- MgIrSbS₃ (space group P2₁): r²SCAN+rVV10 total magnetic moment per atom 0.0 Bohr magnetons per atom
- ScHfN2 (space group P4/mmm): the bands' velocities (r²SCAN, with PBEsol's spin-orbit correction) r²SCAN intraband plasma frequency with spin-orbit coupling correction, if any 6.83 eV
- tungsten boride (W₃B₄) (space group P4̄m2): r2SCAN total magnetic moment per atom 0.0 Bohr magnetons per atom
- AgScTe2 (space group R-3m): r2SCAN formation energy -0.9 eV per atom
- beryllium telluride (space group F4̄3m), temperature: 300: Boltzmann equation in PET-MAD, on a structure that the potential relaxed and DFT didn't isotropic average of the lattice thermal conductivity κl at 300 K from MLP-based BTE calculations 74.89 W/m-K, lattice thermal conductivity along the most conductive direction at 300 K from the Boltzmann transport equation with a machine-learned potential 74.89 W/m-K, min. principal κL (300 K, BTE, MLIP) 74.89 W/m-K, κL anisotropy (max/min) at 300 K from the phonon BTE with an ML potential 1.00, mean phonon thermal conductivity κph at 300 K for isotopically pure material (Boltzmann transport, machine-learned force field) 122.83 W/m-K, average phonon linewidth-to-frequency ratio at 300 K from the Boltzmann transport equation with a machine-learned interatomic potential 0.30 %
- Mg₂GeS₄ (space group Fd3̄m): r²SCAN+rVV10, without spin-orbit coupling, over all directions effective mass of electrons 0.19 m₀
- Ti₄SiN₃ (space group P6₃/mmc): r²SCAN+DMFT at 600 K with no U on the anions, paramagnetic, from the conductivity under 0.5 eV plasma energy from the DMFT conductivity integrated up to 0.5 eV 4.83 eV
- ordered Sn₀.₇₅Ge₀.₂₅Se (space group Pm), temperature: 900, bands: hse06, carriers: electrons, doping: 19: r²SCAN's bands fitted to HSE06's (with spin-orbit coupling) band-gap energy of the bands employed, from HSE06 with spin-orbit coupling (SOC) 0.91 eV
- Ba-Mg-Zn compound BaMg₂Zn₄ (space group I4/mmm): r2SCAN mass density 5.03 g/cm3, signed distance to the hull of all other phases (positive above) 42 meV per atom, crystal binding energy relative to isolated atoms 1.78 eV per atom, total DOS at the Fermi energy 0.27 per eV per atom
- copper beryllium aluminum oxide (CuBe₂AlO₄) (space group P3̄m1), temperature: 300, grain: 20: Boltzmann equation in r²SCAN+U Tr(κph)/3 at 300 K from the phonon Boltzmann equation at the r2SCAN+U level 86.22 W/m-K, minimum over directions of the lattice thermal conductivity κl at 300 K from Boltzmann transport using r2SCAN with a Hubbard U correction 53.48 W/m-K, ratio of maximum to minimum directional lattice thermal conductivity at 300 K from the Boltzmann transport equation with r2SCAN+U 1.92, average phonon linewidth-to-frequency ratio at 300 K from the Boltzmann transport equation with r2SCAN+U 0.48 %, wave-like tunneling fraction of the lattice thermal conductivity at 300 K from the Boltzmann transport equation with r2SCAN+U 0.35 %, orientationally averaged lattice contribution to the thermal conductivity for a crystallite size of 20 nm at 300 K (DFT+U, r2SCAN functional) 22.6 W/m-K
- cobalt aluminum silicide (Co₂AlSi₂) (space group P3̄m1): r2SCAN formation energy -0.5 eV per atom
- B₂AsP (space group I4̄2d), temperature: 300: Boltzmann equation in the hybrid HSE06 average lattice thermal conductivity at 300 K (HSE06) 292.3 W/m-K, phonon thermal conductivity κph in the direction where it is lowest, from the Boltzmann equation with HSE06 at 300 K 290.59 W/m-K, max-to-min anisotropy ratio of the phonon thermal conductivity at 300 K from HSE06 BTE calculations 1.01, mean ratio of phonon linewidth to phonon frequency at 300 K from the Boltzmann equation with HSE06 force constants 0.10 %, off-diagonal fraction κOD/κL at 300 K from phonon Boltzmann transport at the HSE06 level 0.00 %
- B4O3N2 (space group C2/c): the Bethe-Salpeter equation (on r²SCAN's bands) S1 exciton binding energy (BSE) 1.114 eV, energy of the first bright exciton relative to the lowest singlet exciton 100 meV, offset above S1 of the lowest singlet exciton that is not optically dark 100 meV, total oscillator strength of the lowest bright exciton 8.90 per nm³, oscillator strength f of the lowest-energy bright exciton, maximized over light polarization 26.7 per nm³, energy of the lowest singlet exciton relative to the lowest triplet 188.2 meV
- Mg-Ag-In compound Mg₂Ag₃In (space group P3̄m1): r2SCAN total magnetic moment per atom 0.0 Bohr magnetons per atom
- beta-trigermanium tetranitride (space group P6₃/m): r²SCAN, at 300 K with vibrations r2SCAN volume at 300 K including vibrational effects 12.41 Å³ per atom
- Cs₂Si₂Te₅ (space group P2₁3): r²SCAN+rVV10 atomic volume 42 Å³ per atom
- monocalcium gallate (space group Cmcm): r2SCAN formation energy -2.4 eV per atom
- lead scandium antimonate (space group Pa3̄): r2SCAN total magnetic moment per atom 0.0 Bohr magnetons per atom
- Sc₆O₅N (space group C2/m): r2SCAN calculated electronic band gap 0.0 eV
- AgAlGeSe₄ (space group I4̄): r²SCAN+rVV10 shear modulus 19 GPa, Young's modulus of elasticity 49 GPa
- BeGa2O4 (space group R-3), (01-12) surface: r2SCAN specific surface energy 1.5 J/m^2
- carborundum (space group Pbca): HSE06 formation energy -0.2 eV per atom; vs observed: SiC (phase not stated): formation enthalpy -65.3 kJ/mol (298 K)
- iron rhodium oxide (FeRh₃O₆) (space group R3): r²SCAN+U frequency of the lowest-lying optic mode at the zone centre 185 cm⁻¹
- Hf2TiIr3Zn3 (space group Cmcm), (130) surface: r2SCAN E_vac − EF 4.1 eV